DFT results

r2SCAN predicts that MgAl$_{3}$SiO$_{6}$(BO$_{3}$) (Pnma) (600 K) has a frequency at 50% cumulative lattice thermal conductivity for 100 nm grains of 112 cm-1 and a frequency at 90% cumulative lattice thermal conductivity for 100 nm grains of 343 cm-1.